| formula | space group | system | method | mean nearest-neighbor separation [Å] | film thickness (nucleus to nucleus) [Å] | minimum distance between any two atoms [Å] |
|---|---|---|---|---|---|---|
| tetragonal Ti3TaRu4 (110) surface | P4/mmm | 6.5 Å film | r²SCAN | 2.609 | 4.479 | 2.529 |